First-principles data

Crystal & Symmetry & Method & Plasma frequency [eV] & Rms Fermi velocity [×10⁵ m/s] & Resistivity times mean free path [×10⁻¹⁶ Ω m²] & Lowest plasma frequency [eV] & Highest plasma frequency [eV] & Resistivity times mean free path along best axis [×10⁻¹⁶ Ω m²] \\
\hline
FeTa3S6 & P6322 & DFT (r2SCAN) & 2.26 & 3.33 & 33.5 & 0.96 & 2.69 & 23.9 \\
tetragonal La₂CoIn & P4/mmm, No. 123 & DFT (r2SCAN) & 3.81 & 4.97 & 17.9 & 3.40 & 4.00 & 15.7 \\